[HSE06] CrTiMoO8 in P21/m: theoretical least direct gap = 3.10 eV, theoretical band gap with spin-orbit coupling = 3.09 eV
[r2SCAN] LaNi4Si in Cmmm: density = 7.87 g/cm³, energy above competing phases = -15 meV/atom, cohesive energy = 5.04 eV/atom, states at Fermi level = 0.64 per eV per atom